According to SevenNet-l3i5 (machine-learned potential), the (10-10) face of CoNiSi4 (cobalt nickel silicide) (R-3m) (slab thickness = 6.5 Å) has a γ_surf of 1.56 J m-2.